When O vacancy with added N near the amorphous HfO<sub>2</sub>/amorphous Al<sub>2</sub>O<sub>3</sub> interface (in the amorphous Al<sub>2</sub>O<sub>3</sub>, 0.1 Å away from interface 1) is calculated with HSE06 (remark: one site in one model; this method missed its lab check), the isotropic 14N hyperfine parameter at the most spin-polarized atom in charge state 0 is 21.0 MHz. When a Ga vacancy near the interface of pseudomorphic Al0.25Ga0.75N on GaN(0001) (1.6 Å into the GaN from interface 2, the N face, (000-1), of GaN against Al0.25Ga0.75N, at a site bonded to 4 N) is calculated with HSE06 (remark: one site in one model; this method missed its lab check), the isotropic 14N hyperfine parameter at the most spin-polarized atom in charge state 0 is 12.9 MHz. We ran HSE06 on an N-for-Si substitution at a Si dangling bond with three C back-bonds near the SiO<sub>2</sub>/4H-SiC(11-20) interface (depth 0.8 Å in 4H-SiC, interface 2) (remark: one site in one model; this method missed its lab check) and found that its isotropic 14N hyperfine parameter at the most spin-polarized atom in charge state +1 is 40.7 MHz. When an N dangling bond (backed by two Si) with added F near the interface of Si3N4 on the polar faces of Al0.25Ga0.75N (4.6 Å into the amorphous Si3N4 from interface 2, the N face, (000-1), of Al0.25Ga0.75N against Si3N4) is calculated with HSE06 (remark: one site in one model; the defect moves or rebonds away from this site; this method missed its lab check), the isotropic 14N hyperfine parameter at the most spin-polarized atom in charge state +1 is 28.1 MHz. When a Ga-site vacancy close to the SiO<sub>2</sub>/GaN(1-100) interface (d = 3.4 Å from interface 2 into GaN, NN: 4 N) is calculated with HSE06 (remark: one site in one model; the defect moves or rebonds away from this site; this method missed its lab check), the isotropic 14N hyperfine parameter at the most spin-polarized atom in charge state +2 is 80.6 MHz.